According to DFT (r2SCAN), Al5GaO9 in C2/m has a ΔE_f of -3.09 eV per atom. According to r2SCAN+U, MoCrGaO6 in P42nm has a magnetization M of 0.00 Bohr magnetons per atom. At the r2SCAN+rVV10 level, NaLi2Sr8Cu2Si4Cl5 in P2/m shows a ΔE_f of -1.27 eV per atom. At the DFT (r2SCAN) level, an interstitial H atom in Mo3Ge2Si4 in I4/mmm shows a ΔM_tot of the cell on adding one H atom of 0.00 μ_B. According to DFT (r2SCAN), Fe3Te4 in R-3 has a ΔE_f of -0.04 eV per atom. According to HSEsol, Zn16Ge15Sb32Te in P-4 has a crystallographic density D_x of 5.65 g/cm³ and an energy relative to competing phases of 57 meV/atom. At the hybrid DFT (HSE06) level, SiB38N37 in P3 shows a calculated E_g of 1.99 eV. According to DFT (r2SCAN), Bi8Zr12CsN8 in R-3m has a modulus of rigidity of 20 GPa and an elastic modulus of 51 GPa. At the r2SCAN+rVV10 level, the (100) surface of HgCd3Zn2Te2Se4 in P-4m2 shows a specific surface energy of 0.42 J/m^2. According to DFT (r2SCAN), Nb12SnSi5C6 in P-62m has an atomic volume of 14.2 Å^3/atom. At the hybrid DFT (HSE06) level, TaInBi2O7 in Imma shows an atomic volume of 13.7 Å^3/atom. At the DFT (r2SCAN) level, the (110) surface of Ca7BaTe8F48 in I4mm (remark: perhaps lowered by a distortion) shows a specific surface energy of 0.20 J/m^2. According to r2SCAN+rVV10, Ta3IrBa3RbCsO13 in Cmcm has a compression modulus of 121 GPa. According to r2SCAN+rVV10, laurionite-type BaOHI has a ΔE_f of -2.10 eV per atom. According to r2SCAN+rVV10, ZrTmNaSe4 in P2/c has an atomic volume of 26.2 Å^3/atom. At the DFT (r2SCAN) level, Zn4Hg4Fe17Mg in P4/m shows an atomic volume of 13.8 Å^3/atom. According to DFT (r2SCAN), TcIn14SrO24 in P-1 has a calculated E_g of 1.04 eV. According to DFT (r2SCAN), the (011) surface of Al2Ac in Imma has an E_vac − E_F of 2.46 eV. According to DFT (r2SCAN), CoGeAs in P21/c (remark: the magnetic order is undecided) has a magnetization M of 0.00 Bohr magnetons per atom. According to DFT (r2SCAN), the (101) surface of Mg3Zn16AlO21H20F19 in P1 has a specific surface energy of 0.71 J/m^2. At the RPBE level, the (111) surface of Al9Ga2AuTi4 in I4/mmm shows a RPBE adsorption energy of H of -0.30 eV. At the r2SCAN+U level, FeSi5O12 in P2 shows a crystallographic density D_x of 2.71 g/cm³ and an energy relative to competing phases of 106 meV/atom. According to r2SCAN, against HSE06's band edges, a substitutional Zn impurity at the Ga site in Ga2AgLiO4 in Pc has a distance of the deepest charge transition level from the closer band edge of 1.13 eV and a dopant acceptor level above the VBM of 1.47 eV. According to r2SCAN+rVV10, Sn2PdSrO6 in Cmmm has a ΔE_f of -1.96 eV per atom. At the DFT (r2SCAN) level, the (111) surface of cubic Y2O3 in Ia-3 shows an adsorption energy of the undissociated H2 molecule with the r²SCAN meta-GGA of -0.12 eV. In the lab, Zr3N4 (phase not stated) shows a density of 5.9 g/cm³. At the DFT (r2SCAN) level, o-Zr3N4 shows a crystallographic density D_x of 6.62 g/cm³, an energy relative to competing phases of 70 meV/atom and an atomisation energy per atom of 6.91 eV per atom. According to hybrid DFT (HSE06), CuSrAs in P63/mmc has a calculated E_g of 0.53 eV. According to r2SCAN+rVV10, BeLi2GeSe4 in I-4 has a ΔE_f of -0.92 eV per atom. According to HSE06 with spin-orbit coupling where it matters, at 300 K, Sr2AlPO8H4 in I-4 has a HSE06 electron DOS mass of 0.46 m0. According to r2SCAN+rVV10, Sc2Sr4O6Te in I4/mmm has a magnetization M of 0.00 Bohr magnetons per atom. At the DFT (r2SCAN) level, Ti3Zr3BSb2 in P-62m shows an atomic volume of 18.6 Å^3/atom. At the r2SCAN+rVV10 level, HfZnCuCsS4 in Ama2 shows an atomic volume of 26.0 Å^3/atom.